Calculated properties

zinc-blende GaP [F-43m], Ta on Ga's site, in its lowest form at each charge / HSE06 hybrid DFT (remark: not checked against measurements) / ε(+1/0) − E_VBM at ΔV/V = -1.5% (hydrostatic) 0.803 eV / ε(+1/0) − E_VBM at ΔV/V = +1.5% (hydrostatic) 0.823 eV / Ev-referenced +1/0 charge-state transition energy at -2% biaxial strain in the (001) plane, most favourable orientation 0.774 eV / Ev-referenced +1/0 charge-state transition energy at +2% biaxial strain in the (001) plane, most favourable orientation 0.736 eV / defect level E(+1/0) − Ev in the most stable orientation, uniaxially stressed along [110] to -1% strain 0.764 eV / defect level E(+1/0) − Ev in the most stable orientation, uniaxially stressed along [110] to +1% strain 0.792 eV
SeZn, Au at the Zn position (AuZn), global-minimum configuration found for each charge state / HSE06 hybrid DFT (remark: not checked against measurements) / ε(+1/0) − E_VBM at ΔV/V = -1.5% (hydrostatic) 0.107 eV / ε(+1/0) − E_VBM at ΔV/V = +1.5% (hydrostatic) 0.132 eV / Ev-referenced +1/0 charge-state transition energy at -2% biaxial strain in the (001) plane, most favourable orientation 0.083 eV / defect level E(+1/0) − Ev in the most stable orientation, uniaxially stressed along [110] to -1% strain 0.060 eV / defect level E(+1/0) − Ev in the most stable orientation, uniaxially stressed along [110] to +1% strain 0.110 eV
zincblende SZn, Au at the Zn position (AuZn), global-minimum configuration found for each charge state / HSE06 hybrid DFT (remark: not checked against measurements) / ε(0/-1) − E_VBM at ΔV/V = -1.5% (hydrostatic) 1.011 eV / ε(0/-1) − E_VBM at ΔV/V = +1.5% (hydrostatic) 1.007 eV / Ev-referenced 0/-1 charge-state transition energy at -2% biaxial strain in the (001) plane, most favourable orientation 1.012 eV / Ev-referenced 0/-1 charge-state transition energy at +2% biaxial strain in the (001) plane, most favourable orientation 1.025 eV / defect level E(0/-1) − Ev in the most stable orientation, uniaxially stressed along [110] to -1% strain 0.990 eV / defect level E(0/-1) − Ev in the most stable orientation, uniaxially stressed along [110] to +1% strain 1.019 eV
diamond cubic Si [Fd-3m], Al on Si's site next to Zn on Si's site, in its lowest form at each charge / HSE06 hybrid DFT / ε(0/-1) − E_VBM at ΔV/V = -1.5% (hydrostatic) 0.196 eV / ε(0/-1) − E_VBM at ΔV/V = +1.5% (hydrostatic) 0.213 eV / Ev-referenced 0/-1 charge-state transition energy at -2% biaxial strain in the (001) plane, most favourable orientation 0.160 eV / Ev-referenced 0/-1 charge-state transition energy at +2% biaxial strain in the (001) plane, most favourable orientation 0.094 eV / defect level E(0/-1) − Ev in the most stable orientation, uniaxially stressed along [110] to -1% strain 0.124 eV / defect level E(0/-1) − Ev in the most stable orientation, uniaxially stressed along [110] to +1% strain 0.196 eV
fluorite CaF2, vacancy–La defect pair (VCa–LaCa), global-minimum configuration found for each charge state / HSE06 hybrid DFT (remark: the supercell may bias an open shell's anisotropy; not checked against measurements) / ε(0/-1) − E_VBM at ΔV/V = -1.5% (hydrostatic) 1.486 eV / ε(0/-1) − E_VBM at ΔV/V = +1.5% (hydrostatic) 1.405 eV / Ev-referenced 0/-1 charge-state transition energy at -2% biaxial strain in the (001) plane, most favourable orientation 1.468 eV / Ev-referenced 0/-1 charge-state transition energy at +2% biaxial strain in the (001) plane, most favourable orientation 1.316 eV / defect level E(0/-1) − Ev in the most stable orientation, uniaxially stressed along [110] to -1% strain 1.443 eV / defect level E(0/-1) − Ev in the most stable orientation, uniaxially stressed along [110] to +1% strain 1.437 eV
baddeleyite-type HfO2, Sr–C defect pair (SrHf–CO), global-minimum configuration found for each charge state / HSE06 hybrid DFT (remark: the supercell may bias an open shell's anisotropy; its two charges lie on unlike sites or axes; not checked against measurements) / ε(-1/-2) − E_VBM at ΔV/V = -1.5% (hydrostatic) 3.691 eV / ε(-1/-2) − E_VBM at ΔV/V = +1.5% (hydrostatic) 3.628 eV / Fermi level above EV at which the stable charge state changes between -1 and -2, with -2% biaxial strain in the (001) plane 3.533 eV / defect level E(-1/-2) − Ev, uniaxially stressed along [100] to -1% strain 3.581 eV / defect level E(-1/-2) − Ev, uniaxially stressed along [100] to +1% strain 3.762 eV
corundum (Al2O3), Zr–Y defect pair (ZrAl–YAl), global-minimum configuration found for each charge state / HSE06 hybrid DFT (remark: the supercell may bias an open shell's anisotropy; not checked against measurements) / ε(+1/0) − E_VBM at ΔV/V = -1.5% (hydrostatic) 6.066 eV / ε(+1/0) − E_VBM at ΔV/V = +1.5% (hydrostatic) 5.951 eV / Fermi level above EV at which the stable charge state changes between +1 and 0, with -2% biaxial strain in the (001) plane 6.079 eV / Fermi level above EV at which the stable charge state changes between +1 and 0, with +2% biaxial strain in the (001) plane 5.708 eV / defect level E(+1/0) − Ev in the most stable orientation, uniaxially stressed along [100] to -1% strain 6.019 eV / defect level E(+1/0) − Ev in the most stable orientation, uniaxially stressed along [100] to +1% strain 5.955 eV
AsGa, O–Mg defect pair (OAs–MgGa), global-minimum configuration found for each charge state / HSE06 hybrid DFT / ε(-1/-2) − E_VBM at ΔV/V = -1.5% (hydrostatic) 1.242 eV / Ev-referenced -1/-2 charge-state transition energy at -2% biaxial strain in the (001) plane, most favourable orientation 1.084 eV / defect level E(-1/-2) − Ev in the most stable orientation, uniaxially stressed along [110] to -1% strain 1.179 eV
cubic AsB, vacancy–Si defect pair (VB–SiB), global-minimum configuration found for each charge state / HSE06 hybrid DFT (remark: not checked against measurements) / ε(-1/-2) − E_VBM at ΔV/V = -1.5% (hydrostatic) 1.235 eV / ε(-1/-2) − E_VBM at ΔV/V = +1.5% (hydrostatic) 1.227 eV / Ev-referenced -1/-2 charge-state transition energy at -2% biaxial strain in the (001) plane, most favourable orientation 1.220 eV / Ev-referenced -1/-2 charge-state transition energy at +2% biaxial strain in the (001) plane, most favourable orientation 1.110 eV / defect level E(-1/-2) − Ev in the most stable orientation, uniaxially stressed along [110] to -1% strain 1.234 eV / defect level E(-1/-2) − Ev in the most stable orientation, uniaxially stressed along [110] to +1% strain 1.211 eV
rhombohedral perovskite AlLaO3, Si–N defect pair (SiAl–NO), global-minimum configuration found for each charge state / HSE06 hybrid DFT (remark: rough, as the host's stress is far from linear; the supercell may bias an open shell's anisotropy; not checked against measurements) / ε(+1/0) − E_VBM at ΔV/V = -1.5% (hydrostatic) 1.702 eV / ε(+1/0) − E_VBM at ΔV/V = +1.5% (hydrostatic) 1.725 eV / Fermi level above EV at which the stable charge state changes between +1 and 0, with +2% biaxial strain in the (001) plane 1.677 eV / defect level E(+1/0) − Ev in the most stable orientation, uniaxially stressed along [100] to -1% strain 1.633 eV / defect level E(+1/0) − Ev in the most stable orientation, uniaxially stressed along [100] to +1% strain 1.701 eV
AlN, Si–Hf defect pair (SiAl–HfAl), global-minimum configuration found for each charge state / HSE06 hybrid DFT (remark: its two charges lie on unlike sites or axes; not checked against measurements) / ε(0/-1) − E_VBM at ΔV/V = -1.5% (hydrostatic) 4.987 eV / ε(0/-1) − E_VBM at ΔV/V = +1.5% (hydrostatic) 4.812 eV / Fermi level above EV at which the stable charge state changes between 0 and -1, with -2% biaxial strain in the (001) plane 5.201 eV / Fermi level above EV at which the stable charge state changes between 0 and -1, with +2% biaxial strain in the (001) plane 4.639 eV / defect level E(0/-1) − Ev in the most stable orientation, uniaxially stressed along [100] to -1% strain 4.979 eV / defect level E(0/-1) − Ev in the most stable orientation, uniaxially stressed along [100] to +1% strain 4.864 eV
InP, Ag at the In position (AgIn), global-minimum configuration found for each charge state / HSE06 hybrid DFT / ε(0/-1) − E_VBM at ΔV/V = -1.5% (hydrostatic) 0.314 eV / ε(0/-1) − E_VBM at ΔV/V = +1.5% (hydrostatic) 0.316 eV / Ev-referenced 0/-1 charge-state transition energy at -2% biaxial strain in the (001) plane, most favourable orientation 0.306 eV / Ev-referenced 0/-1 charge-state transition energy at +2% biaxial strain in the (001) plane, most favourable orientation 0.156 eV / defect level E(0/-1) − Ev in the most stable orientation, uniaxially stressed along [110] to -1% strain 0.244 eV / defect level E(0/-1) − Ev in the most stable orientation, uniaxially stressed along [110] to +1% strain 0.309 eV
4H-CSi [P63mc, no. 186], C–As defect pair (C_i–As_Si), global-minimum configuration found for each charge state / HSE06 hybrid DFT (remark: the spin is unsure; the pair may not be bound; its two charges lie on unlike sites or axes; not checked against measurements) / ε(+1/0) − E_VBM at ΔV/V = -1.5% (hydrostatic) 1.659 eV / ε(+1/0) − E_VBM at ΔV/V = +1.5% (hydrostatic) 1.717 eV / Fermi level above EV at which the stable charge state changes between +1 and 0, with -2% biaxial strain in the (001) plane 1.703 eV / Fermi level above EV at which the stable charge state changes between +1 and 0, with +2% biaxial strain in the (001) plane 1.472 eV / defect level E(+1/0) − Ev in the most stable orientation, uniaxially stressed along [100] to -1% strain 1.593 eV / defect level E(+1/0) − Ev in the most stable orientation, uniaxially stressed along [100] to +1% strain 1.601 eV
OZn, Te at the O position (TeO), global-minimum configuration found for each charge state / HSE06 hybrid DFT (remark: not checked against measurements) / ε(+1/0) − E_VBM at ΔV/V = -1.5% (hydrostatic) 0.867 eV / ε(+1/0) − E_VBM at ΔV/V = +1.5% (hydrostatic) 0.887 eV / Fermi level above EV at which the stable charge state changes between +1 and 0, with -2% biaxial strain in the (001) plane 0.860 eV / Fermi level above EV at which the stable charge state changes between +1 and 0, with +2% biaxial strain in the (001) plane 1.036 eV / defect level E(+1/0) − Ev, uniaxially stressed along [100] to -1% strain 0.839 eV / defect level E(+1/0) − Ev, uniaxially stressed along [100] to +1% strain 0.886 eV
HfO4Zr [Pc, no. 7], Ga–C defect pair (GaHf–CO), ordered phase of the alloy, minimum-energy defect configuration at each q / HSE06 hybrid DFT (remark: not checked against measurements) / ε(+1/-3) − E_VBM at ΔV/V = -1.5% (hydrostatic) 3.618 eV / ε(+1/-3) − E_VBM at ΔV/V = +1.5% (hydrostatic) 3.556 eV / Fermi level above EV at which the stable charge state changes between +1 and -3, with -2% biaxial strain in the (001) plane 3.664 eV / Fermi level above EV at which the stable charge state changes between +1 and -3, with +2% biaxial strain in the (001) plane 3.514 eV / defect level E(+1/-3) − Ev, uniaxially stressed along [100] to -1% strain 3.569 eV / defect level E(+1/-3) − Ev, uniaxially stressed along [100] to +1% strain 3.599 eV
C [Fd-3m], Sn on C's site next to interstitial C, in its lowest form at each charge / HSE06 hybrid DFT (remark: depends on the cell's size; the spin is unsure) / ε(+1/0) − E_VBM at ΔV/V = -1.5% (hydrostatic) 1.157 eV / ε(+1/0) − E_VBM at ΔV/V = +1.5% (hydrostatic) 1.108 eV / Ev-referenced +1/0 charge-state transition energy at -2% biaxial strain in the (001) plane, most favourable orientation 0.921 eV / Ev-referenced +1/0 charge-state transition energy at +2% biaxial strain in the (001) plane, most favourable orientation 0.787 eV / defect level E(+1/0) − Ev in the most stable orientation, uniaxially stressed along [110] to -1% strain 1.052 eV / defect level E(+1/0) − Ev in the most stable orientation, uniaxially stressed along [110] to +1% strain 1.086 eV
CdTe, vacancy–Cl defect pair (VCd–ClTe), global-minimum configuration found for each charge state / HSE06 hybrid DFT (remark: not checked against measurements) / ε(+1/-1) − E_VBM at ΔV/V = -1.5% (hydrostatic) 0.278 eV / ε(+1/-1) − E_VBM at ΔV/V = +1.5% (hydrostatic) 0.374 eV / Ev-referenced +1/-1 charge-state transition energy at -2% biaxial strain in the (001) plane, most favourable orientation 0.280 eV / Ev-referenced +1/-1 charge-state transition energy at +2% biaxial strain in the (001) plane, most favourable orientation 0.305 eV / defect level E(+1/-1) − Ev in the most stable orientation, uniaxially stressed along [110] to -1% strain 0.296 eV / defect level E(+1/-1) − Ev in the most stable orientation, uniaxially stressed along [110] to +1% strain 0.319 eV
alpha-quartz GeO2, P–Al defect pair (PGe–AlGe), global-minimum configuration found for each charge state / HSE06 hybrid DFT (remark: the supercell may bias an open shell's anisotropy; its two charges lie on unlike sites or axes; not checked against measurements) / ε(+1/0) − E_VBM at ΔV/V = -1.5% (hydrostatic) 0.840 eV / ε(+1/0) − E_VBM at ΔV/V = +1.5% (hydrostatic) 0.824 eV / Fermi level above EV at which the stable charge state changes between +1 and 0, with -2% biaxial strain in the (001) plane 0.851 eV / Fermi level above EV at which the stable charge state changes between +1 and 0, with +2% biaxial strain in the (001) plane 0.791 eV / defect level E(+1/0) − Ev in the most stable orientation, uniaxially stressed along [100] to -1% strain 0.837 eV / defect level E(+1/0) − Ev in the most stable orientation, uniaxially stressed along [100] to +1% strain 0.819 eV
beta-Ga2O3, Cl–Ca defect pair (ClO–CaGa), global-minimum configuration found for each charge state / HSE06 hybrid DFT (remark: the supercell may bias an open shell's anisotropy; its two charges lie on unlike sites or axes; not checked against measurements) / ε(+2/+1) − E_VBM at ΔV/V = -1.5% (hydrostatic) 0.380 eV / ε(+2/+1) − E_VBM at ΔV/V = +1.5% (hydrostatic) 0.270 eV / Fermi level above EV at which the stable charge state changes between +2 and +1, with -2% biaxial strain in the (001) plane 0.293 eV / Fermi level above EV at which the stable charge state changes between +2 and +1, with +2% biaxial strain in the (001) plane 0.334 eV / defect level E(+2/+1) − Ev, uniaxially stressed along [100] to -1% strain 0.316 eV / defect level E(+2/+1) − Ev, uniaxially stressed along [100] to +1% strain 0.326 eV
Ge, N–Ga defect pair (NGe–GaGe), global-minimum configuration found for each charge state / HSE06 hybrid DFT / ε(0/-1) − E_VBM at ΔV/V = -1.5% (hydrostatic) 0.566 eV / ε(0/-1) − E_VBM at ΔV/V = +1.5% (hydrostatic) 0.510 eV / Ev-referenced 0/-1 charge-state transition energy at -2% biaxial strain in the (001) plane, most favourable orientation 0.472 eV / Ev-referenced 0/-1 charge-state transition energy at +2% biaxial strain in the (001) plane, most favourable orientation 0.301 eV / defect level E(0/-1) − Ev in the most stable orientation, uniaxially stressed along [110] to -1% strain 0.472 eV / defect level E(0/-1) − Ev in the most stable orientation, uniaxially stressed along [110] to +1% strain 0.471 eV